DFT results

1. HfTa$_3$SiB$_3$O$_{16}$ (P-4m2, no. 115), H$_{i}$: r2SCAN meta-GGA binding energy E$_b$ of one inserted H atom -1.42 eV, partial atomic volume of a single added H atom 5.7 Å^3, change in total magnetization of the cell upon insertion of one H atom 1 Bohr magnetons